Calculated properties

MgF2(110), ligand transfer F* + Ga(NMe2)3 → NMe2* + GaF(NMe2)2, which hands NMe2 to a top Mg atom (originally bonded to 5 F), 1.58 nm² cell by r²SCAN+rVV10 → d_N-Mg (new bond, product) 2.15 angstrom